DFT results

[DFT (r2SCAN)] NbNiZn (P6_3/mmc, #194): formation energy from the elements = -0.2 eV atom⁻¹
[DFT (r2SCAN)] Ti3Nb3Sb2 (Pmm2, #25): K0 = 147 GPa